DFT results

At the PET-MAD-S 1.6 (machine-learned potential) level, tetragonal Ti2WC2 (#127) shows a stiffness matrix element C44 of 153.2 GPa, a ν_VRH of 0.224, a longitudinal sound speed in the polycrystalline material of 6.835 km s⁻¹, a polycrystalline shear wave velocity of 4.075 km s⁻¹ and a Debye temperature (elastic) of 611.7 K.